DFT results

r2SCAN run on ordered Rb₀.₅Li₀.₅F (No. 15) finished: mean atoms-in-molecules (AIM) basin volume for Rb = 25.0 Å3, mean atoms-in-molecules (AIM) basin volume for Li = 2.8 Å3, mean atoms-in-molecules (AIM) basin volume for F = 17.2 Å3
r2SCAN run on ZnAlAsS (No. 160) finished: mean atoms-in-molecules (AIM) basin volume for Zn = 14.5 Å3, mean atoms-in-molecules (AIM) basin volume for Al = 6.5 Å3, mean atoms-in-molecules (AIM) basin volume for As = 35.6 Å3, mean atoms-in-molecules (AIM) basin volume for S = 28.5 Å3
r2SCAN run on Rh₃InAl₂ (No. 123) finished: mean atoms-in-molecules (AIM) basin volume for Rh = 20.2 Å3, mean atoms-in-molecules (AIM) basin volume for In = 15.2 Å3, mean atoms-in-molecules (AIM) basin volume for Al = 5.1 Å3
r²SCAN+U run on Ca₂CoIrO₆ (No. 2) finished: mean atoms-in-molecules (AIM) basin volume for Ca = 11.7 Å3, mean atoms-in-molecules (AIM) basin volume for Co = 8.5 Å3, mean atoms-in-molecules (AIM) basin volume for Ir = 10.4 Å3, mean atoms-in-molecules (AIM) basin volume for O = 12.2 Å3
r2SCAN run on W3Ir2N (P4132) finished: mean atoms-in-molecules (AIM) basin volume for W = 12.7 Å3, mean atoms-in-molecules (AIM) basin volume for Ir = 16.5 Å3, mean atoms-in-molecules (AIM) basin volume for N = 8.5 Å3
r²SCAN+rVV10 run on ZrSe₂S (No. 11) finished: mean atoms-in-molecules (AIM) basin volume for Zr = 12.9 Å3, mean atoms-in-molecules (AIM) basin volume for Se = 27.1 Å3, mean atoms-in-molecules (AIM) basin volume for S = 24.9 Å3
r²SCAN+rVV10 run on HgIF (P21/m) finished: mean atoms-in-molecules (AIM) basin volume for Hg = 21.6 Å3, mean atoms-in-molecules (AIM) basin volume for I = 41.9 Å3, mean atoms-in-molecules (AIM) basin volume for F = 13.1 Å3
r2SCAN run on thortveitite-type Cd₂V₂O₇ finished: mean atoms-in-molecules (AIM) basin volume for Cd = 15.2 Å3, mean atoms-in-molecules (AIM) basin volume for V = 7.4 Å3, mean atoms-in-molecules (AIM) basin volume for O = 15.6 Å3
r2SCAN run on nabimusaite (KCa₁₂Si₄O₁₈(SO₄)₂F) finished: mean atoms-in-molecules (AIM) basin volume for K = 20.3 Å3, mean atoms-in-molecules (AIM) basin volume for Ca = 11.8 Å3, mean atoms-in-molecules (AIM) basin volume for Si = 2.8 Å3, mean atoms-in-molecules (AIM) basin volume for S = 3.5 Å3, mean atoms-in-molecules (AIM) basin volume for O = 16.1 Å3, mean atoms-in-molecules (AIM) basin volume for F = 10.7 Å3
r2SCAN run on LuPd₂Si (No. 62) finished: mean atoms-in-molecules (AIM) basin volume for Lu = 14.2 Å3, mean atoms-in-molecules (AIM) basin volume for Pd = 19.6 Å3, mean atoms-in-molecules (AIM) basin volume for Si = 14.1 Å3
r²SCAN+U run on Mn3Fe2O8 (Pmn21) finished: mean atoms-in-molecules (AIM) basin volume for Mn = 7.2 Å3, mean atoms-in-molecules (AIM) basin volume for Fe = 8.9 Å3, mean atoms-in-molecules (AIM) basin volume for O = 12.0 Å3
r2SCAN run on K3Ir2O6 (R-3) finished: mean atoms-in-molecules (AIM) basin volume for K = 20.1 Å3, mean atoms-in-molecules (AIM) basin volume for Ir = 12.6 Å3, mean atoms-in-molecules (AIM) basin volume for O = 15.2 Å3
r2SCAN run on HfNbN (No. 156) finished: mean atoms-in-molecules (AIM) basin volume for Hf = 14.1 Å3, mean atoms-in-molecules (AIM) basin volume for Nb = 18.2 Å3, mean atoms-in-molecules (AIM) basin volume for N = 11.0 Å3
r2SCAN run on YbHgSn (No. 186) finished: mean atoms-in-molecules (AIM) basin volume for Yb = 18.2 Å3, mean atoms-in-molecules (AIM) basin volume for Hg = 29.0 Å3, mean atoms-in-molecules (AIM) basin volume for Sn = 29.9 Å3
r²SCAN+rVV10 run on Zr₂AsSe₂ (No. 166) finished: mean atoms-in-molecules (AIM) basin volume for Zr = 13.8 Å3, mean atoms-in-molecules (AIM) basin volume for As = 25.9 Å3, mean atoms-in-molecules (AIM) basin volume for Se = 31.5 Å3
r2SCAN run on ZrTiSi4 (Amm2) finished: mean atoms-in-molecules (AIM) basin volume for Zr = 13.6 Å3, mean atoms-in-molecules (AIM) basin volume for Ti = 10.0 Å3, mean atoms-in-molecules (AIM) basin volume for Si = 17.3 Å3